PBEsol gives Hf6GeBi2 (No. 174) a formation energy from the elements of -0.28 eV per atom.